RbEuBeF6 [P21/m, No. 11] / r²SCAN / magnitude of the Be quadrupole coupling constant 0.082 MHz / highest Be NQR frequency 0.046 MHz